We ran r²SCAN on Zr2Co3Al (space group P63/mmc) and found that its V/N is 14.2 A^3/atom. When Ni₃RuGeSi₃ (space group R3, no. 146) is calculated with r²SCAN+rVV10, the electronic density of states near the Fermi level (within about 0.4 eV) is 0.314 states/eV per atom.